Within HSE12, the (111) surface of V (Im-3m) (3.4 Å film) is found to have a DOS within ~0.2 eV of E_F of 0.485 states/eV per atom.